DFT results

We ran PBEsol on HSE06 bands+SOC on B1 zinc monoxide and found that its orientation-averaged electron mobility at 300 K is 400.4 cm² V⁻¹ s⁻¹, its electron mobility along the stress direction at 300 K is 400.4 cm² V⁻¹ s⁻¹ and its average electron mobility perpendicular to the stress at 300 K is 400.4 cm² V⁻¹ s⁻¹. As measured, ZnO (wurtzite, P63mc) has an electron mobility of 200 cm²/(V s) (bulk).

When Mg5PdZn (space group P4/mmm, #123) is calculated with SG4, the mean density of states in a window of roughly ±0.2 eV centred on EF is 0.376 states/eV per atom, the shear modulus (VRH average) is 28.84 GPa, the isotropic Young's modulus in the Voigt–Reuss–Hill (VRH) scheme is 73.12 GPa, the elastic constant C11 is 98.75 GPa, the elastic constant C12 is 21.86 GPa and the elastic constant C13 is 41.50 GPa.